cubic Hf2Ru6C(111) slab (Fm-3m, No. 225), 9.1 Å slab by HSE06 hybrid DFT => DOS near EF (about ±0.2 eV) 0.667 states/eV per atom